Crystal  Space group  Functional  Remark  Result
iron platinum boride (FePtB)  #63  r²SCAN  the magnetic order is undecided  max. atomic moment 2.56 μB; saturation magnetisation μ_0M_s 0.00 T; magnitude of the spin polarization at the Fermi level 0.00 %; min(E_non-FM) − E_FM -4 meV per magnetic atom
PrNi₇ intermetallic  #12  r²SCAN  4f moments left out  max. atomic moment 0.79 μB; saturation magnetisation μ_0M_s 0.37 T; magnitude of the spin polarization at the Fermi level 61 %; min(E_non-FM) − E_FM 23 meV per magnetic atom
Cr₃Ge₂O₇Cl₃  #160  r2SCAN+U+rVV10  -  max. atomic moment 2.35 μB; saturation magnetisation μ_0M_s 0.00 T; min(E_non-FM) − E_FM -25 meV per magnetic atom
GdCuHg₂Cd₁₂S₁₆  #121  r2SCAN+rVV10  the magnetic order is undecided  max. atomic moment 6.97 μB; saturation magnetisation μ_0M_s 0.10 T; min(E_non-FM) − E_FM -1 meV per magnetic atom
La16Ni8O33  P-4  r2SCAN+U  the magnetic order is undecided  max. atomic moment 1.55 μB; saturation magnetisation μ_0M_s 0.00 T; magnitude of the spin polarization at the Fermi level 0.00 %; min(E_non-FM) − E_FM 0.0 meV per magnetic atom
lanthanum manganese nitride (La₂MnN₃)  #71  r2SCAN+rVV10  -  max. atomic moment 2.91 μB; saturation magnetisation μ_0M_s 0.00 T; min(E_non-FM) − E_FM -150.5 meV per magnetic atom
Ca₂Cu₉Ti₈Ru₄O₃₆  #71  r²SCAN  the magnetic order is undecided  max. atomic moment 1.15 μB; saturation magnetisation μ_0M_s 0.14 T; magnitude of the spin polarization at the Fermi level 100 %
titanium aluminide (TiAl)  #51  r²SCAN  -  max. atomic moment 0.59 μB; saturation magnetisation μ_0M_s 0.00 T; magnitude of the spin polarization at the Fermi level 0.00 %; min(E_non-FM) − E_FM -22 meV per magnetic atom